Q: What does r2SCAN+rVV10 give for the N2O/In0.5Ga0.5As(110) adsorption system with a bare substrate (coverage 0.69 per nm², intact) (remark: the alloy is an ordered stand-in)?
A: The shortest N-In bond length between adsorbate and surface is 2.67 angstrom, the largest change in N–O bond distance upon adsorption is -0.009 angstrom and the largest change in N-N bond length on adsorption is 0.000 angstrom.

Q: What does r2SCAN+rVV10 give for SiH2(NHtBu)2 adsorbed on fluorinated bixbyite In2O3(111), with 3.4 bridging F per nm² (coverage 0.56 per nm², intact) (remark: at best metastable, as a reacted form is lower in r2SCAN+rVV10)?
A: The shortest N-In bond length between adsorbate and surface is 2.30 angstrom, the shortest Si-O bond length between adsorbate and surface is 1.73 angstrom, the shortest N-H···F hydrogen bond length, from adsorbate H to acceptor F is 2.12 angstrom, the largest change in Si–N bond distance upon adsorption is 0.145 angstrom, the largest change in Si–H bond distance upon adsorption is 0.103 angstrom and the largest change in C–N bond distance upon adsorption is 0.037 angstrom.